At the PBEsol level, Cu₂CdSnSeTe₃ in Ama2 shows a cell volume per atom of 28.0 Å³ per atom.
At the r2SCAN level, Ba₂SnBi₅ in I4mm (using the Ba₂AlBi₅ cell parameters) shows a theoretical energy band gap of 0.00 eV.